First-principles data

At the GGA-PBEsol level, the neutral point defect Va_Pd (site 1 of 4) in Ag2Pd9Mo (P4/mmm) (simulation box of 24 atoms) shows a DOS within ~0.4 eV of EF of 0.993 states/eV per atom. At the GGA-PBEsol level, AlNiRuMn (F-43m) shows a DOS within ~0.4 eV of EF of 0.704 states/eV per atom, a spin polarization around the Fermi energy of 57.68 % and a highest spin moment of any atom of 3.056 Bohr magnetons. According to GGA-PBEsol, the point defect Cd_Au (next to 5 Au and 6 Cu) in Cu5Au6 (Immm) (1 out of 18) has a DOS within ~0.4 eV of EF of 0.292 states/eV per atom. According to HSE, AuAg3 (I4/mmm) (remark: doubtful) has a DOS within ~0.4 eV of EF of 0.233 states/eV per atom.